r2SCAN+rVV10 gives an antiparallel bilayer of WSi2N4 midway between AbBcBbA BaAcAaB and AbBcBbA CbBaBbC stacking (site letters run upward through the stack, cations lowercase and anions uppercase) (remark: not checked against measurements) an energy relative to AbBcBbA BaAcAaB stacking of 33.81 meV per unit cell and an interlayer spacing d (between the facing atomic planes) of 3.084 Å.
r2SCAN+rVV10 predicts that an antiparallel bilayer of WSi2N4 on MoSi2N4 in AbBcBbA CbBaBbC stacking (site letters run upward, cations lowercase and anions uppercase, layers constrained to equal in-plane lattice constants) (remark: not checked against measurements) has an energy relative to AbBcBbA BaAcAaB stacking of 39.96 meV per unit cell, an interlayer spacing d (between the facing atomic planes) of 3.122 Å, a Δφ (electrostatic potential in vacuum, above minus below) of 0.9 mV, an in-plane rigid-layer mode frequency of 9.1 cm^-1, an out-of-plane rigid-layer mode frequency of 28.8 cm^-1 and a 2D electron density lost by the bottom layer to the top layer of -0.03 ×10¹² cm⁻².